DFT results

Formula, System, Functional, Remark, Result
amorphous SiOCN with 11% H (modelled as Si40O40N18C10H14), "reaction Si-C + H2 → Si-H + H-C of one molecule with one Si-C bond, at one 1.93 Å bond picked as typical, with the attacked Si bonded to 1 O, 1 N and 2 C, and the leaving C to 4 Si at angles of 102°, 107° and 113° to the bond, before the molecule comes", r²SCAN+rVV10, the glass is a bond-switching model, Bader charge on Si at the site of attack 2.89 e; net atomic charge of the leaving C from Bader analysis -2.77 e
organosilicate glass (SiCOH) with two methyl groups to three Si (modelled as Si27C18O45H54), "reaction Si-CH3 + HCl → Si-Cl + CH4 of one molecule with one Si-CH3 bond, at one 1.84 Å bond picked for a low transition state, with the attacked Si bonded to 3 O and 1 C, and the leaving C to 3 H and 1 Si at angles of 109°, 112° and 112° to the bond, in the product", r²SCAN+rVV10, the glass is a bond-switching model, Bader charge on Si at the site of attack 3.20 e; Bader charge on the Cl atom of the molecule -0.77 e
Si40C44H60 model of a-SiC:H at 42 at% H, "reaction Si-C + NH3 → Si-NH2 + H-C of one molecule with one Si-C bond, at one 1.91 Å bond picked for a low transition state and for a low product, with the attacked Si bonded to 1 H and 3 C, and the leaving C to 1 H and 3 Si at angles of 101°, 103° and 131° to the bond, at the transition state", r²SCAN+rVV10, the glass is a bond-switching model, Bader charge on Si at the site of attack 2.68 e; net atomic charge of the leaving C from Bader analysis -1.83 e; Bader charge on the N atom of the molecule -1.43 e; partial charge (Bader) on the transferred H 0.51 e
hydrogenated amorphous silicon carbonitride (SiCN:H) with 39% H (modelled as Si36N22C28H54), "reaction Si-C + H2O → Si-OH + H-C of one molecule with one Si-C bond, at one 1.91 Å bond picked for a low transition state, with the attacked Si bonded to 1 N and 3 C, and the leaving C to 4 Si at angles of 99°, 102° and 108° to the bond, with the molecule beside it, before it reacts", r²SCAN+rVV10, the glass is a bond-switching model, Bader charge on Si at the site of attack 2.84 e; net atomic charge of the leaving C from Bader analysis -2.75 e; Bader charge on the O atom of the molecule -1.24 e; partial charge (Bader) on the transferred H 0.61 e
F-doped silicon oxide (SiOF) with 7 at.% F (amorphous Si36F8O68 model), "reaction Si-O + H2O → Si-OH + H-O of one molecule with one Si-O bond, at the TS for cleavage of one typical Si–O bond (length 1.63 Å, Si–O–Si angle 130°, Si center bound to 4 O, departing O to 2 Si)", r²SCAN+rVV10, the glass is a bond-switching model, Bader charge on Si at the site of attack 3.26 e; net atomic charge of the leaving O from Bader analysis -1.53 e; Bader charge on the O atom of the molecule -1.42 e; partial charge (Bader) on the transferred H 0.64 e
glassy SiO2, "reaction Si-O + H2 → Si-H + H-O of one molecule with one Si-O bond, one 1.62 Å bond taken as typical, in a 139° Si–O–Si linkage with 4 O on the attacked Si and 2 Si on the leaving-group O, once the product has formed", r²SCAN+rVV10, a learned potential made the glass, Bader charge on Si at the site of attack 3.11 e; net atomic charge of the leaving O from Bader analysis -1.50 e; net Bader charge on the reacting molecule's attacking H -0.66 e; partial charge (Bader) on the transferred H 0.68 e
SiO2 glass with six Si atoms per OH group (represented by Si36O75H6), "reaction Si-O + HF → Si-F + H-O of one molecule with one Si-O bond, bare site, one Si–O bond (1.61 Å, Si–O–Si angle 130°) chosen for a low-lying TS, with 4 O around the Si to be attacked and 2 Si around the leaving O", r²SCAN+rVV10, the glass is a bond-switching model, Bader charge on Si at the site of attack 3.26 e; net atomic charge of the leaving O from Bader analysis -1.63 e
organosilicate glass (SiCOH) with CH2 as a quarter of its bridges (modelled as Si32C16O48H32), "reaction Si-C + NH3 → Si-NH2 + H-C of one molecule with one Si-C bond, at one 1.84 Å bond picked for a low product, with the attacked Si bonded to 3 O and 1 C, and the leaving C to 2 H and 2 Si at angles of 106°, 111° and 117° to the bond, in the product", r²SCAN+rVV10, the glass is a bond-switching model, Bader charge on Si at the site of attack 3.22 e; net atomic charge of the leaving C from Bader analysis -0.81 e; Bader charge on the N atom of the molecule -1.61 e; partial charge (Bader) on the transferred H 0.06 e
Si44N62H26 supercell representing amorphous SiN:H with 20 at% H, "reaction Si-H + CH3OH → Si-OCH3 + H2 of one molecule with one Si-H bond, at one 1.48 Å bond picked for a low transition state, with the attacked Si bonded to 1 H and 3 N, and the leaving H to 1 Si, in the product", r²SCAN+rVV10, the glass is a bond-switching model, Bader charge on Si at the site of attack 3.10 e; Bader charge on the O atom of the molecule -1.39 e
methyl-terminated OSG (SiCOH) with Me/Si = 1.0 (Si22C22O33H66 cell), "reaction Si-CH3 + H2 → Si-H + CH4 of one molecule with one Si-CH3 bond, saddle-point configuration for scission of one 1.85 Å bond selected as typical, 3 O and 1 C on the attacked Si, 3 H and 1 Si on the outgoing C, whose other bonds start at 110°, 111° and 112° to it", r²SCAN+rVV10, the glass is a bond-switching model; other bonds change too, Bader charge on Si at the site of attack 3.18 e; net atomic charge of the leaving C from Bader analysis -0.54 e; net Bader charge on the reacting molecule's attacking H -0.51 e; partial charge (Bader) on the transferred H 0.11 e
glassy Si2N2O, "reaction Si-N + NH3 → Si-NH2 + H-N of one molecule with one Si-N bond, saddle-point configuration, one Si–N bond (1.79 Å) picked for low saddle-point energy, attacked Si bound to 4 N, leaving N shared by 3 Si, angles of 93° and 156° with this bond", r²SCAN+rVV10, a learned potential made the glass, Bader charge on Si at the site of attack 3.09 e; net atomic charge of the leaving N from Bader analysis -2.18 e; Bader charge on the N atom of the molecule -1.54 e; partial charge (Bader) on the transferred H 0.52 e
borophosphosilicate glass with three B and two P to 14 Si (modelled as Si28B6P4O75), "reaction Si-O + H2O → Si-OH + H-O of one molecule with one Si-O bond, at one 1.62 Å bond picked as typical, with the attacked Si bonded to 4 O, and the leaving O to 2 Si at an angle of 143° to the bond, in the product", r²SCAN+rVV10, the glass is a bond-switching model, Bader charge on Si at the site of attack 3.26 e; net atomic charge of the leaving O from Bader analysis -1.47 e; Bader charge on the O atom of the molecule -1.47 e; partial charge (Bader) on the transferred H 0.66 e
amorphous Si28B24N54C8H10 cell representing SiBCN with 8 at.% H, "reaction Si-C + H2 → Si-H + H-C of one molecule with one Si-C bond, one representative bond, no molecule present yet, d(Si–C) = 1.9 Å, attacked Si bound to 2 N + 2 C, leaving C to 2 B + 2 Si, angles to the bond at C = 95°, 115°, 130°", r²SCAN+rVV10, the glass is a bond-switching model, Bader charge on Si at the site of attack 2.88 e; net atomic charge of the leaving C from Bader analysis -2.61 e
phosphosilicate glass (PSG) with P:Si = 1:8 (Si32P4O74 model), "reaction Si-O + H2O → Si-OH + H-O of one molecule with one Si-O bond, bare site, one Si–O bond (1.63 Å, Si–O–Si angle 126°) chosen for a low-lying TS, with 4 O around the Si to be attacked and 2 Si around the leaving O", r²SCAN+rVV10, the glass is a bond-switching model, Bader charge on Si at the site of attack 3.26 e; net atomic charge of the leaving O from Bader analysis -1.63 e
organosilicate glass (SiCOH) with one methyl group to three Si (modelled as Si30C10O55H30), "reaction Si-CH3 + NH3 → Si-NH2 + CH4 of one molecule with one Si-CH3 bond, at one 1.83 Å bond picked as typical, with the attacked Si bonded to 3 O and 1 C, and the leaving C to 3 H and 1 Si at angles of 108°, 112° and 113° to the bond, with the molecule beside it, before it reacts", r²SCAN+rVV10, the glass is a bond-switching model, Bader charge on Si at the site of attack 3.15 e; net atomic charge of the leaving C from Bader analysis -0.79 e; Bader charge on the N atom of the molecule -1.20 e; partial charge (Bader) on the transferred H 0.40 e
"a-Si:H (10% H, H12Si108 cell)", "reaction Si-H + HF → Si-F + H2 of one molecule with one Si-H bond, at one 1.49 Å bond picked for a low transition state, with the attacked Si bonded to H at 1.49, H at 1.49, Si at 2.30 and Si at 2.30 Å, and the leaving H to Si at 1.49 Å, the 1st of 2 such, with the molecule beside it, before it reacts", r²SCAN+rVV10, a learned potential made the glass, Bader charge on Si at the site of attack 1.43 e; net atomic charge of the leaving H from Bader analysis -0.65 e; Bader charge on the F atom of the molecule -0.78 e; partial charge (Bader) on the transferred H 0.73 e
glassy Si4O5N2, "reaction Si-O + HF → Si-F + H-O of one molecule with one Si-O bond, at one 1.64 Å bond picked for a low transition state, with the attacked Si bonded to 3 O and 1 N, and the leaving O to 2 Si at an angle of 125° to the bond, before the molecule comes", r²SCAN+rVV10, a learned potential made the glass, Bader charge on Si at the site of attack 3.23 e; net atomic charge of the leaving O from Bader analysis -1.63 e
"SiOₓ glass (x = 1.75, simulated as Si40O70)", "reaction Si-Si + HF → Si-F + H-Si of one molecule with one Si-Si bond, at one 2.29 Å bond picked for a low transition state, with the attacked Si bonded to 3 O and 1 Si, and the leaving Si to 3 O and 1 Si at angles of 100°, 109° and 120° to the bond, before the molecule comes", r²SCAN+rVV10, the glass is a bond-switching model, Bader charge on Si at the site of attack 2.51 e; net atomic charge of the leaving Si from Bader analysis 2.43 e
amorphous silicon oxycarbide with 9% C and no H (modelled as Si42C10O64), "reaction Si-C + H2 → Si-H + H-C of one molecule with one Si-C bond, at one 1.89 Å bond picked as typical, with the attacked Si bonded to 2 O and 2 C, and the leaving C to 4 Si at angles of 84°, 103° and 112° to the bond, at the transition state", r²SCAN+rVV10, the glass is a bond-switching model; other bonds change too, Bader charge on Si at the site of attack 3.03 e; net atomic charge of the leaving C from Bader analysis -2.37 e; net Bader charge on the reacting molecule's attacking H -0.46 e; partial charge (Bader) on the transferred H 0.05 e
amorphous Si3N4, "reaction Si-N + H2S → Si-SH + H-N of one molecule with one Si-N bond, at one 1.74 Å bond picked as typical, with the attacked Si bonded to 4 N, and the leaving N to 3 Si at angles of 109° and 130° to the bond, with the molecule beside it, before it reacts", r²SCAN+rVV10, a learned potential made the glass; other bonds change too, Bader charge on Si at the site of attack 3.10 e; net atomic charge of the leaving N from Bader analysis -2.28 e; Bader charge on the S atom of the molecule -0.08 e; partial charge (Bader) on the transferred H 0.00 e
amorphous CaMgSi2O6, "reaction Si-O + H2O → Si-OH + H-O of one molecule with one Si-O bond, at one 1.61 Å bond picked for a low transition state, with the attacked Si bonded to 4 O, and the leaving O to 1 Si and 3 Ca at angles of 94°, 105° and 136° to the bond, before the molecule comes", r²SCAN+rVV10, a learned potential made the glass, Bader charge on Si at the site of attack 3.20 e; net atomic charge of the leaving O from Bader analysis -1.60 e